formula; space group; case; theory; remark; result
TiSnS4; I-4, tetragonal; +1.5% uniaxial strain along [001]; DFT (LDA); doubtful; static dielectric constant κ 13.8
HInO2; Pmn21, orthorhombic; -; DFT (PBE); -; "wavenumber of the lowest-lying optical phonon at the Brillouin zone centre (negative if imaginary) 100.2 1/cm; ε∞ (isotropic average) 4.292; polarization-averaged long-wavelength refractive index 2.072"
Pb2Zn2Se2TeS; P3m1, trigonal; -; optB88-vdW; -; me* 0.39 m0
Y2InAlN4; P3m1, trigonal; -; PW91; -; computed lowest direct band-gap energy E_dir 1.109 eV